Simulation summary

Q: What does r²SCAN-D4/SMD//B3LYP-D4 give for the Br2-induced oxidation in water of the Cd–Se linkage in a Cd(OH)(H2O)2–SeH cluster representing CdSe (1 M etchant, +3 explicit H2O, multi-step oxidation) (remark: this method missed its lab check; rough, as its top isn't a saddle; the metal has fewer neighbors than in many solids, so may react far more easily than its film; the metal may hold too few waters; ωB97M-V's barriers on metals are below measured ones)?
A: The largest free energy barrier at 25 °C measured from the reactants or any preceding minimum is 23.3 kJ mol⁻¹ and the lg(k/s⁻¹) per bond from Eyring theory at 25 °C and c(etchant) = 1 mol/L is 8.7.

Q: What does ωB97M-V/C-PCM//B3LYP-D4 give for the B-O hydrolysis step in the dissolution of borosilicate glass by liquid water (cluster model B(OH)2-OSi(OH)3) (associative reaction in pure water with 2 more waters included explicitly, alternative to the lowest route found) (remark: this method missed its lab check)?
A: The largest free energy barrier at 25 °C measured from the reactants or any preceding minimum is 79.1 kJ mol⁻¹.

Task: estimate the PBE0-D3(BJ)/SMD//B3LYP-D4 result for oxidation of the Ge-Ge bond of cluster-model germanium, Ge(GeH3)3-GeH3, by H2O2 with added HF in water (3 extra waters included explicitly, relative to the preassociated etchant at 1 M, single-step oxidation path) (remark: this method missed its lab check; B3LYP-D4 and ωB97M-V disagree, so the saddle may be misplaced; ωB97M-V's barriers for Ge and SiGe are far above those from measured etch rates).
Answer: largest free energy barrier at 25 °C measured from the reactants or any preceding minimum 141.7 kJ mol⁻¹ and log10 of the per-bond transition state theory rate in s⁻¹ at 25 °C with 1 M preformed etchant complex -12.0

Q: What does r²SCAN-D4/SMD//B3LYP-D4 give for the reaction in which H2O2 oxidizes the Si-Si bond of the silicon model cluster SiH2(SiH3)-SiH3 in water (concerted (one-step) oxidation with 1 M etchant and no further explicit water molecules) (remark: this method missed its lab check; another saddle is lower in this method)?
A: The largest free energy barrier at 25 °C measured from the reactants or any preceding minimum is 155.0 kJ mol⁻¹ and the lg(k/s⁻¹) per bond from Eyring theory at 25 °C and c(etchant) = 1 mol/L is -14.4.

Q: What does LC-ωPBE-D3(BJ)/SMD//B3LYP-D4 give for the aqueous cleavage of the Si-H bond of Si(OH)-H on an edge of a ten-atom cage cut from silicon and capped with H, as on a (100) face (a cluster model of silicon) by water (helped by NH3) (plus 3 explicit H2O, etchant conc. 1 M, proceeding associatively) (remark: this method missed its lab check; rough, as its top isn't a saddle)?
A: The largest free energy barrier at 25 °C measured from the reactants or any preceding minimum is 75.8 kJ mol⁻¹ and the lg(k/s⁻¹) per bond from Eyring theory at 25 °C and c(etchant) = 1 mol/L is -0.5.

Task: estimate the PBE0-D3(BJ)/SMD//B3LYP-D4 result for the aqueous cleavage of the Si-O bond of SiF-O at a corner of the prism Si6O9, on the edge between its two triangles, whose other corners bear H (a cluster model of SiO2) by acid hydrolysis with H3O⁺ (plus 3 explicit H2O, etchant conc. 1 M, proceeding associatively) (remark: this method missed its lab check; a structure keeps a stray imaginary mode; probably too high, as the hydronium must stay beside the bond).
Answer: largest free energy barrier at 25 °C measured from the reactants or any preceding minimum 110.6 kJ mol⁻¹ and lg(k/s⁻¹) per bond from Eyring theory at 25 °C and c(etchant) = 1 mol/L -6.6

Q: What does LC-ωPBE-D3(BJ)/SMD//B3LYP-D4 give for the aqueous oxidation of the Si-Sb bond of SiH2(OH)-SbH2 (a cluster model of antimony-doped silicon) by H2O2 with F⁻ (3 further explicit waters, etchant at 1 mol/L, its parts already together, multistep oxidation) (remark: this method missed its lab check)?
A: The largest free energy barrier at 25 °C measured from the reactants or any preceding minimum is 93.3 kJ mol⁻¹ and the log10 of the per-bond transition state theory rate in s⁻¹ at 25 °C with 1 M preformed etchant complex is -3.6.

Task: estimate the ωB97M-V/C-PCM//B3LYP-D4 result for cleavage of the Ge-Ge linkage in Ge(OGeH3)2(GeH3)-GeH3, a cluster model of Ge beneath its native oxide, by aqueous OH⁻ (plus 3 explicit H2O, etchant conc. 1 M, proceeding associatively) (remark: this method missed its lab check; ωB97M-V's barriers for Ge and SiGe are far above those from measured etch rates).
Answer: largest free energy barrier at 25 °C measured from the reactants or any preceding minimum 63.8 kJ mol⁻¹ and lg(k/s⁻¹) per bond from Eyring theory at 25 °C and c(etchant) = 1 mol/L 1.6

Q: What does r²SCAN-D4/SMD//B3LYP-D4 give for the aqueous cleavage of the Ge-Si bond of GeH2(OH)-SiH3 (a cluster model of SiGe) by acid hydrolysis with H3O⁺ (3 further explicit waters, etchant at 1 mol/L, an alternative to the lowest path found, associative path) (remark: this method missed its lab check; rough, as a constrained structure stands in for a saddle; probably too high, as the hydronium must stay beside the bond; ωB97M-V's barriers for Ge and SiGe are far above those from measured etch rates)?
A: The largest free energy barrier at 25 °C measured from the reactants or any preceding minimum is 195.6 kJ mol⁻¹.

Task: estimate the r²SCAN-D4/SMD//B3LYP-D4 result for the aqueous reaction in which F⁻ breaks the Ge-Ge bond of the Ge model cluster Ge(GeH3)(OH)2-GeH3 (plus 2 explicit H2O, etchant conc. 1 M, proceeding associatively) (remark: this method missed its lab check; ωB97M-V's barriers for Ge and SiGe are far above those from measured etch rates).
Answer: largest free energy barrier at 25 °C measured from the reactants or any preceding minimum 86.7 kJ mol⁻¹ and lg(k/s⁻¹) per bond from Eyring theory at 25 °C and c(etchant) = 1 mol/L -2.4

Task: estimate the ωB97M-V/C-PCM//B3LYP-D4 result for the SiH2(SiH3)-SiH3 + HO2⁻ reaction in water (Si–Si bond oxidation, silicon cluster model) (1 M etchant, +2 explicit H2O, multi-step oxidation) (remark: this method missed its lab check).
Answer: largest free energy barrier at 25 °C measured from the reactants or any preceding minimum 46.5 kJ mol⁻¹ and lg(k/s⁻¹) per bond from Eyring theory at 25 °C and c(etchant) = 1 mol/L 4.6

Task: estimate the ωB97M-V/C-PCM//B3LYP-D4 result for the wet-etch step in which HF in water breaks the Zr-O bond of the ZrO2 cluster model Zr(OH)3-OZr(OH)3 (extra explicit waters: 6, etchant: 1 M, path: new group binds to the metal first) (remark: this method missed its lab check; the vibrations don't confirm a saddle; the metal has fewer neighbors than in many solids, so may react far more easily than its film; the metal may hold too few waters; ωB97M-V's barriers on metals are below measured ones; forms with a further bridge, which can be much lower, were left out).
Answer: largest free energy barrier at 25 °C measured from the reactants or any preceding minimum 66.6 kJ mol⁻¹ and lg(k/s⁻¹) per bond from Eyring theory at 25 °C and c(etchant) = 1 mol/L 1.1

Task: estimate the DLPNO-CCSD(T)/CBS//B3LYP-D4 plus ωB97M-V/SMD solvation result for the aqueous cleavage of the Ge-Si bond of GeH2(SiH3)-SiH3 (a cluster model of SiGe) by HF (2 further explicit waters, etchant at 1 mol/L, direct path with no adduct) (remark: this method missed its lab check; ωB97M-V's barriers for Ge and SiGe are far above those from measured etch rates).
Answer: largest free energy barrier at 25 °C measured from the reactants or any preceding minimum 212.5 kJ mol⁻¹ and lg(k/s⁻¹) per bond from Eyring theory at 25 °C and c(etchant) = 1 mol/L -24.4

Q: What does PBE0-D3(BJ)/SMD//B3LYP-D4 give for the wet-etch step in which HCl in water breaks the Zn-Se bond of the ZnSe cluster model Zn(OH)(H2O)2-SeH (reactants plus 3 explicit H2O, preformed etchant complex conc. 1 M, incoming group attaches to the metal first) (remark: this method missed its lab check; the metal has fewer neighbors than in many solids, so may react far more easily than its film; the metal may hold too few waters; ωB97M-V's barriers on metals are below measured ones)?
A: The largest free energy barrier at 25 °C measured from the reactants or any preceding minimum is 57.2 kJ mol⁻¹ and the log10 of the per-bond transition state theory rate in s⁻¹ at 25 °C with 1 M preformed etchant complex is 2.8.

Q: What does ωB97M-V/SMD//B3LYP-D4 give for Y–O bond cleavage in YF2(H2O)-OY(OH)2(H2O) (a cluster model of Y2O3) by HF2⁻ in aqueous solution (extra explicit waters: 3, etchant: 1 M, path: new group binds to the metal first) (remark: this method missed its lab check; another path, with a much lower barrier, may be taken instead; the metal has fewer neighbors than in many solids, so may react far more easily than its film; the metal may hold too few waters; ωB97M-V's barriers on metals are below measured ones; forms with a further bridge, which can be much lower, were left out)?
A: The largest free energy barrier at 25 °C measured from the reactants or any preceding minimum is 28.6 kJ mol⁻¹ and the lg(k/s⁻¹) per bond from Eyring theory at 25 °C and c(etchant) = 1 mol/L is 7.8.

Q: What does LC-ωPBE-D3(BJ)/SMD//B3LYP-D4 give for the aqueous cleavage of the Ge-Si bond of GeH2(OH)-SiH3 (a cluster model of SiGe) by water (helped by H3PO4) (3 further explicit waters, etchant at 1 mol/L, direct path with no adduct) (remark: this method missed its lab check; ωB97M-V's barriers for Ge and SiGe are far above those from measured etch rates)?
A: The largest free energy barrier at 25 °C measured from the reactants or any preceding minimum is 178.6 kJ mol⁻¹ and the lg(k/s⁻¹) per bond from Eyring theory at 25 °C and c(etchant) = 1 mol/L is -18.5.